Within transition-state theory on r²SCAN+rVV10 with PBEsol's prefactor, a single Mo adatom on one layer of pseudomorphic Co on Cu(100) (remark: not checked against measurements; the adatom is metastable, as it's lower once it enters or rearranges the surface; the added element's arrangement is assumed; the prefactor is assumed, and may be tenfold off) is found to have an atomic exchange rate per path, adatom with surface atom, at 25 °C of 0.0011 s⁻¹, an atomic exchange rate per path, adatom with surface atom, at 100 °C of 1.3 s⁻¹, an atomic exchange rate per path, adatom with surface atom, at 250 °C of 3900 s⁻¹ and an atomic exchange rate per path, adatom with surface atom, at 400 °C of 340000 s⁻¹.